Computed values

formula & space group & case & method & remark & result \\
\hline
Aurivillius-phase SrBi2Ta2O9 & Cmc21 & Ga on Ta's site, with the pure elements as reservoirs & rev-vdW-DF2 with HSE06 band edges & not checked against measurements & formation energy with Fermi level in mid gap 5.86 eV; most stable charge with Fermi level in mid gap -2 e \\
dimerized (100) surface of Si0.5Ge0.5 with (2×1) periodicity and one hydrogen atom adsorbed on each dimer atom & - & N atom (in C6H18N3Ti; bonded to 2 C and Ti; one of 3 alike) of the adsorbed product of the step Si-H* + Ti(NMe2)4 → Si-Ti(NMe2)3* + HNMe2, at a coverage of 0.82/nm² & HSE06 ΔSCF on r2SCAN+rVV10 geometries & not checked against measurements; one random arrangement of the alloy; the product may have lower forms & core-level N 1s binding-energy shift (relative to N bonded to 2 C and Ti in gaseous Ti(NMe2)4) 0.01 eV \\
a single Co adatom on Ta(110) with Pb in a quarter of its top layer & - & - & PBEsol & not checked against measurements; the adatom is metastable, as it's lower once it enters or rearranges the surface; functionals disagree on its spin; the added element's arrangement is assumed & hopping diffusion barrier in the easiest direction 1.488 eV \\
5-atom Ir nanocluster on the CH3-capped Si(111) surface, one CH3 per top Si atom & - & most stable structure located, not reacted with the substrate & PBEsol & the same calculation in r2SCAN+rVV10 missed its lab check; may include a change of the surface itself; an atom lies within the surface; a much lower form counts as reacted only by a slightly stretched bond; includes the cost of raising sunken adatoms to the surface; rests on an intact structure that is metastable against reacting with the surface & binding energy per atom against isolated adatoms (positive if bound) -2.07 eV; energy to detach one atom as an isolated adatom -1.11 eV \\
purple gold & Fm-3m, No. 225 & freestanding 1.7-nm-thick (100)-oriented thin film, 11-atomic-layer slab, Al termination on both surfaces, 300 K, current ∥ [011] & RPBE on rescaled r2SCAN geometries & not checked against measurements & ballistic conductance per width (Fermi level shifted by -0.2 eV) 17.3 G₀/nm; ballistic conductance per width (Fermi level shifted by -0.1 eV) 17.4 G₀/nm; ballistic conductance per width (Fermi level shifted by +0.1 eV) 15.0 G₀/nm; ballistic conductance per width (Fermi level shifted by +0.2 eV) 14.4 G₀/nm \\
an O vacancy near the interface of monoclinic HfO2(001) on amorphous SiO2 & - & 6.0 Å into the amorphous SiO2 from interface 1, total charge 0, reaction: Si-Si + HCl → Si-Cl + H-Si & HISS + transition-state theory with a kT/h prefactor & one path at one site in one model; the reactants have a lower arrangement; not checked against measurements & log10 of the zero-point-corrected forward rate per second (at 125 °C) -4.2; log10 of the zero-point-corrected forward rate per second (at 400 °C) 3.0 \\
bare bixbyite In2O3(111) & - & O atom (bonded to H and C, and to In of the surface; donating an H bond to O) of intact adsorbed EtOH, coverage 0.56 per nm² & r2SCAN on r2SCAN+rVV10 geometries & - & Bader charge of O (ground state) -1.25 e; Bader charge of O (with the core hole, counting its charge) -0.79 e; adsorbate's gain of Bader electrons with the core hole (which overstates the charge transfer) 0.21 \\
substitutional In on an Hf site near the amorphous HfO2/amorphous InGaZnO4 interface & - & distance to interface 1 = 0.4 Å, in a-HfO2, O coordination number 6 & r2SCAN & one site in one model; shallow levels aren't counted; includes a wider rearrangement of the stack & stable charge with the Fermi level at the VBM of amorphous InGaZnO4 1 e; stable charge with the Fermi level at the CBM of amorphous InGaZnO4 -1 e \\
otherwise clean GaAs(001)-c(4×4)α & - & reaction AsH3(g) + Cl* → AsH2* + HCl(g) (exchange with a surface group; the molecule's H atom bonds to the surface group's Cl atom, and the rest of the molecule stays on the surface) at a surface Ga atom, a neighbouring As bears H, the dimer is the middle one of its block, 1.28 nm² cell & r2SCAN+rVV10 & not checked against measurements; a lower path may exist; the barrier may be largely the molecule's release from another site & activation barrier (from the adsorbed state) 1.53 eV; transition-state energy (relative to the separated reactants) 0.85 eV; reverse barrier (from the adsorbed products) 0.21 eV \\
germanium at the coincidence-lattice interface of molybdenum (110) with the (0001) face of β-phase Si3N4 & - & one impurity atom per 1.05 nm², near-coincidence match of 15:2 surface cells, in-plane rotation 19.5°, misfit accommodated by straining Si3N4 3.6% and 1.5% & r2SCAN & this method missed its lab check; an idealized interface, with no sites tried inside the Si3N4; the fracture surfaces are metastable; the parted face has a broken bond, near which the guest sits; includes a transfer of charge that parted faces wouldn't have & Rice-Wang change in the work of separation per solute atom (negative if embrittling) (solute on the Si3N4 fracture surface) -0.37 eV; change in the work of separation per area (solute on the Si3N4 fracture surface) -0.06 J/m² \\
wurtzite Al0.67Sc0.33N(0001) thin-film capacitor with its top and bottom Rh(111) electrodes shorted together & - & 8 cation planes thick, ordered alloy with zigzag chains of the rarer cation, fcc Rh strained to fit the film, abrupt single-domain model, polarized from bottom to top, with one N moved from the film's outermost layer into the electrode at the bottom interface, one per 83 Å², neutral cell & r2SCAN+rVV10 & not checked against measurements & distance from the emptied site to the nearest Sc (after relaxation) 2.00 Å; distance from the emptied site to the nearest Rh (after relaxation) 1.52 Å; distance from the emptied site to the nearest N (after relaxation) 2.82 Å; distance from the emptied site to the nearest Al (after relaxation) 1.84 Å; distance from the moved N to the nearest Rh (after relaxation) 1.99 Å \\
monoclinic zirconium dioxide & P2_1/c, No. 14 & C–C defect pair (C_O–C_O), charge -1, spin 1/2, on the O site with 4 Zr at a mean 2.21 Å and the O site with 3 Zr at a mean 2.09 Å, about C1 symmetry, nucleus: Zr with 6 O at 2.03 to 2.51 Å and 1 C at 2.26 Å, 2.26 Å from the atom with the most spin & HSE06 & hardly checked against measurements for such a metal; this charge is never the stable one; the orbital term is left out, and may be large; the isotropic part lacks core polarization & axial ⁹¹Zr hyperfine coupling b (A∥ = a + 2b) 3.49 MHz \\
amorphous mixed oxide of indium, gallium and zinc in the atomic proportions 2:3:1 & - & O atom (bonded to 1 In, 1 Ga and 1 Zn; 3.30 Å from the defect) at an O vacancy (charge 0; the missing O was bonded to 1 In, 1 Ga and 2 Zn; nearest metals Ga at 1.3 Å, Zn at 1.8 Å, Zn at 1.9 Å, In at 2.4 Å and In at 3.3 Å) & r2SCAN & not checked against measurements; a learned potential made the glass; with the core hole its sign may differ & initial-state O 1s binding-energy shift (relative to its element's mean in the defect-free film) -0.04 eV; initial-state O 1s binding-energy shift (relative to the same atom without the defect) -0.01 eV \\
3C-gallium(III) phosphide & - & H–vacancy defect pair (H_i–V_Ga), charge -1, spin 1/2, about Cs symmetry, nucleus: H with 1 P at 1.42 Å, part of the defect, 2.98 Å from the atom with the most spin & HSE06 & - & isotropic ¹H hyperfine coupling a 0.95 MHz; axial ¹H hyperfine coupling b (A∥ = a + 2b) 2.49 MHz; net spin on the atom (in its Voronoi cell) 0.020 electrons \\
amorphous oxide of In and Zn in the atomic ratio 2:1 & - & In atom (bonded to 6 O; 3.98 Å from the defect) at two interstitial H from a split H2 (charge 0; as one H on metal and a hydroxyl; the metals nearest to either H are Zn at 1.8 Å, In at 2.0 Å, Zn at 2.5 Å, In at 2.6 Å and In at 2.6 Å) & r2SCAN & not checked against measurements; a learned potential made the glass; with the core hole its sign may differ & initial-state In 1s binding-energy shift (relative to its element's mean in the defect-free film) -0.46 eV; initial-state In 1s binding-energy shift (relative to the same atom without the defect) -0.05 eV \\
amorphous In-Zn oxide (In:Zn = 1:2) & - & O atom (bonded to 2 In and 2 Zn at 1.94 to 2.44 Å), defect-free, quenched sample 6 & r2SCAN with semicore states & such values missed their lab check; a learned potential made the glass & quadrupole coupling C_Q of ¹⁷O 2.80 MHz \\
α-cristobalite SiO2(101) with 4.9 single silanols per nm² & - & C atom (in C2H7O3Si; bonded to 3 H and Si; one of 2 alike) of the adsorbed product of the step O-SiHMe2* + O3 → O-SiMe2(OOOH)* (earlier: SiH2Me2 binds at O-H and loses H as H2), coverage 0.61 per nm² & HSE06 ΔSCF on r2SCAN+rVV10 geometries & its lab check passed, but had no case like this; the product may have lower forms & core-level C 1s binding energy (from the vacuum level of the adsorbate-free surface, calibrated to one measured line) 289.76 eV \\
Al7BN8 & Cm, No. 8 & substitutional Pd impurity at the B site, ordered alloy & DD-RSH-CAM & less sure for a partly filled d or f shell & transition level above valence band (+1/0) 1.22 eV; transition level below conduction band (+1/0) 4.67 eV; transition level above valence band (0/-1) 2.26 eV; transition level below conduction band (0/-1) 3.63 eV; transition level above valence band (-1/-2) 3.35 eV; transition level below conduction band (-1/-2) 2.55 eV \\
4H-silicon carbide & - & substitutional Li impurity at the C site, 4H, Li_C(k), q = +1, Li atom relaxed off-site, akin to an Li_i–vacancy complex & HSE06 & from a small supercell, whose images affect the defect strongly & on-site force constant of Li (softest direction) 8.2 eV/Å²; on-site force constant of Li (intermediate direction) 14.1 eV/Å²; on-site force constant of Li (stiffest direction) 14.9 eV/Å² \\
substrate-free HfO2 film with a thickness of 10 cation layers, cut parallel to the (111) plane of the polar Pca21 crystal & - & c as the polar axis, uptake of 4 H2O per surface plus transfer of 1 H⁺ from the positive to the negative surface, cell area 45 Å² & r2SCAN+rVV10 & not checked against measurements & mean bond length of O bound to 3 cations (at the polarization's negative face) 2.11 Å; mean Bader charge of O bound to 3 cations (at the polarization's negative face) -1.32 e; mean bond length of O bound to 4 cations (at the polarization's negative face) 2.16 Å; mean Bader charge of O bound to 4 cations (at the polarization's negative face) -1.33 e; mean bond length of OH bound to 1 cation (at the polarization's negative face) 2.16 Å; mean Bader charge of OH bound to 1 cation (at the polarization's negative face) -0.69 e \\
rhodium metal & Fm-3m, No. 225 & foreign Ru atom on the (111) crystal face, vicinal (332) face without reconstruction, 12.3 Å terraces separated by close-packed B ledges (triangular microfacets), one Ru solute per 8.0 Å of ledge, replacing an outermost-layer Rh atom at the centre of the terrace & PBEsol & - & magnetic moment of Ru 0.0 μB \\
w-aluminum nitride & - & substitutional Ru impurity at the Al site, q = -2, S = 3/2, n_def = 1×10²⁰ cm⁻³, without phonon–carrier scattering, orientational average & PBEsol (partly with r2SCAN force constants) + T-matrix and Boltzmann transport & the same calculation in r2SCAN missed its lab check on dopants that give free carriers; the defect's scattering is probably a little low; leaves out scattering by the defect's spin or reorientation & lattice thermal conductivity at 300 K (with only the defect's force-constant change) 134 W/(m K) \\
H2 adsorbed on the N(CH3)2-precovered Al-terminated Al3Ta(110) surface (3.6 N(CH3)2/nm²) & - & slab cell with a surface area of 1.4 nm² & RPBE//rev-vdW-DF2 & the same calculation in rev-vdW-DF2 missed its lab check on clean surfaces & adsorption energy (negative if bound) 0.00 eV; change in adsorption energy from the clean surface (positive if weaker) -0.01 eV \\
gaseous WCl3(OiPr)2 & - & name: trichlorodiisopropoxotungsten & ωB97M-V//ωB97X-D3(BJ) & not checked against measurements & adiabatic ionization energy 7.37 eV \\
5-coordinated surface site of GaF3 (01-12) & - & ligand transfer F* + BCl3 → Cl* + BFCl2, which hands Cl to a top Ga atom (originally bonded to 5 F; already with 2 Cl in place of as many F), 2.01 nm² slab cell & ωB97M-V//r2SCAN+rVV10 & r2SCAN+rVV10 missed its lab check on barriers; a higher saddle may lie on the way; other bonds change too & activation barrier (from the adsorbed state) 1.94 eV; overall barrier (largest rise from any state to a later one, desorption included) 1.94 eV \\
IGZO & P2/m, No. 10 & W–Li defect pair (W_In–Li_Zn), Ga and Zn ordered in rows, charge +1, spin 1/2, on the In site with 6 O at a mean 2.19 Å, about C1 symmetry, nucleus: Li with 5 O at 1.93 to 2.23 Å, part of the defect, 3.62 Å from the atom with the most spin & DD-PBE0 on HSE06 geometries & sensitive to the k-mesh & isotropic ⁷Li hyperfine coupling a -0.02 MHz; axial ⁷Li hyperfine coupling b (A∥ = a + 2b) 0.55 MHz; quadrupole coupling eQVzz/h of ⁷Li -0.13 MHz; net spin on the atom (in its Voronoi cell) 0.000 electrons \\
zinc blende AlN with Li on 12.5% of the cation sites and Si on 25% of the cation sites & - & stress-free, one quasi-random Al30Si12Li6N48 cell & r2SCAN+rVV10 & not checked against measurements & lattice constant a 4.324 Å \\
gas-phase ion-pair formation e⁻ + ReO2(NMe2) → ReO2⁻ + NMe2⁺ (rearranged) + e⁻ & - & - & CCSD(T)//ωB97X-D3(BJ) & not checked against measurements; some of this molecule's thresholds have a large triples correction & thermochemical threshold energy at 0 K 7.81 eV \\
reaction of HF with Si(GeH3)(OH)F–GeH3 (model compound for SiGe) that cleaves the Si–Ge linkage in aqueous solution & - & 3 additional explicit water molecules, 1 M etchant, associative mechanism & r2SCAN-D4/SMD//B3LYP-D4 & this method missed its lab check & Gibbs energy of the reactant complex relative to the separated reactants (25 °C) 14.0 kJ/mol; Gibbs energy of the first transition state relative to the separated reactants (Si-F forms and 2 H transfers, 25 °C) 33.7 kJ/mol; Gibbs energy of the first intermediate relative to the separated reactants (adduct, 25 °C) 21.8 kJ/mol; Gibbs energy of the second transition state relative to the separated reactants (Si-Ge breaks, 25 °C) 56.3 kJ/mol; Gibbs energy of the second intermediate relative to the separated reactants (with the bond broken and a new group on the center, 25 °C) 33.9 kJ/mol; Gibbs energy of the product complex relative to the separated reactants (25 °C) -90.0 kJ/mol \\
the gas-phase dissociative electron attachment e⁻ + PtF(acac) → PtF + acac⁻ & - & acac: acetylacetonato & ωB97M-V//ωB97X-D3(BJ) & not checked against measurements & thermochemical threshold energy at 0 K 0.89 eV \\
quartz-type germania & - & Y–Si defect pair (Y_Ge–Si_Ge), charge 0, spin 1/2, about C1 symmetry, nucleus: Si with 4 O at 1.58 to 1.64 Å, part of the defect, 3.66 Å from the atom with the most spin & PBEsol on HSE06 geometries & a lower, rearranged state exists & net spin on the atom (in its Voronoi cell) 0.000 electrons \\
diffusion of the interstitial H along the Σ7 (321)[-111] symmetric tilt grain boundary in CsCl-type NiAl & - & - & PBEsol & not checked against measurements & segregation energy from the same defect in bulk NiAl (negative if bound) -0.51 eV \\